compound & case & theory & remark & base-10 logarithm of the equilibrium fractional coverage of the intact adsorbate at 250 °C, without reactions \\
\hline
clean Cu(111) & AlCl3 adsorbed on a full inhibitor layer of butanethiol (bound by BuSH → C4H9S* + ½ H2; 6.1 per nm²), less one molecule per cell,, supercell area 1.48 nm², p$_{gas}$ = 10 Pa & transition-state theory on rev-vdW-DF2//r2SCAN+rVV10 & not checked against measurements; the adsorbed precursor has a lower state, perhaps behind a barrier; with estimated vibrations & -8.3 \\
Cu$_2$O(100) with a bridging OH density of 5.6 nm⁻², as a model of the native oxide on Cu & tetrakis(dimethylamido)hafnium adsorbed on a full inhibitor layer of ethanol (bound by EtOH + OH* → C2H5O* + H2O; 5.6 per nm²), supercell area 1.43 nm², p$_{gas}$ = 10 Pa & transition-state theory on rev-vdW-DF2//r2SCAN+rVV10 & not checked against measurements; with estimated vibrations & -11.1 \\